DFT results

tetragonal BaSrTi2S6 (barium strontium titanium sulfide) (P4/mmm, No. 123) by SevenNet-l3i5 (machine-learned potential) → formation energy -1.6 eV/atom
rhombohedral PtCu2Al intermetallic (R-3m, No. 166) by DFT (r2SCAN) (remark: doubtful: it includes the strain energy of another functional's geometry) → formation energy -0.5 eV/atom
monoclinic Co4Ge3Si (Cm, No. 8) by DFT (PBE) → formation energy -0.2 eV/atom
orthorhombic La3Ru4Fe4B6 (lanthanum ruthenium iron boride) (Fmm2, No. 42) by DFT (PBEsol) → formation energy -0.4 eV/atom
tetragonal Rb2Zr2O5 (rubidium zirconium oxide) (P4/mmm, No. 123) by DFT (PBEsol) → formation energy -2.8 eV/atom
rhombohedral Cr5Ga2B3 (chromium gallium boride) (R-3m, No. 166) by DFT (PBE) → formation energy -0.1 eV/atom
orthorhombic Sr2SnNbO6 (strontium tin niobium oxide) (Pmm2, No. 25) by SevenNet-0 (machine-learned potential) (remark: doubtful) → formation energy -2.5 eV/atom
monoclinic Au3Zn3SnGe (gold zinc tin germanide) (Pm, No. 6) by DFT (PBEsol) → formation energy -0.1 eV/atom
NiAs-type NbS by SCAN → formation energy -1.0 eV/atom
trigonal K2NaCl3 (potassium sodium chloride) (P-3m1, No. 164), P3m1 chemical order, 17% hetero-pairs by SevenNet-l3i5 (machine-learned potential) → formation energy -1.9 eV/atom
hexagonal AuIn3 intermetallic (P63/mmc, No. 194) by DFT-LDA (remark: doubtful: it includes the strain energy of another functional's geometry) → formation energy 0.0 eV/atom
tetragonal NbP (niobium phosphide) (I41md, No. 109) by DFT (PBEsol) → formation energy -1.1 eV/atom
hexagonal NbWS4 (niobium tungsten sulfide) (P-6m2, No. 187) by DFT (PBE) (remark: doubtful: it includes the strain energy of another functional's geometry) → formation energy -0.9 eV/atom
tetragonal PbGe (lead germanide) (I-4m2, No. 119) by PET-MAD-S 1.6 (machine-learned potential) → formation energy 0.3 eV/atom
Fe12Co9Ga2B6 (Fm-3m) by DFT (PBE) → formation energy -0.2 eV/atom
tetragonal HfSiTe (P4/nmm, No. 129) by DFT-LDA → formation energy -0.8 eV/atom
PtS2Se2Sn, isolated sheet by DFT (r2SCAN) → formation energy -0.5 eV/atom
trigonal GeSeSn2Te2 (P3m1, No. 156) by DFT (PBEsol) → formation energy -0.3 eV/atom
monoclinic Y3Sc4InN8 (yttrium scandium indium nitride) (Pm, No. 6) by DFT (PBE) → formation energy -1.5 eV/atom
ilmenite MgO3Sn by DFT (PBEsol) (remark: doubtful: it includes the strain energy of another functional's geometry) → formation energy -2.2 eV/atom
2H-CSi, initial structure: wurtzite by WC → formation energy -0.3 eV/atom [observed: CSi (phase not stated): formation enthalpy = -65.3 kJ/mol (298 K)]
cubic Ge4Si3Sn (P-43m, No. 215) by PBE+rVV10L → formation energy 0.1 eV/atom
tetragonal CoCu2Al3 intermetallic (P4/mmm, No. 123) by PET-OMat-S (machine-learned potential) → formation energy -0.3 eV/atom
monoclinic NaCrZn3Si (sodium chromium zinc silicide) (C2/m, No. 12) by DFT (PBE) → formation energy 0.2 eV/atom